First-principles data

Substitutional Sb on the Se site (next to 1 Ag, 2 Al and 1 Sn) in orthorhombic AgAlSe4Sn (Imma) (1 in every 16 substituted) was studied in SCAN (remark: doubtful: it includes the strain energy of another functional's geometry), where its substitution energy equals 1.97 eV. The neutral Se self-interstitial in cubic AlSe8V4 (F-43m) (26 atoms per supercell) was studied in PBEsol+DMFT, where its largest lasting moment of a d shell in the paramagnet equals 1.662 μB and its largest instantaneous moment of a d shell equals 2.334 μB.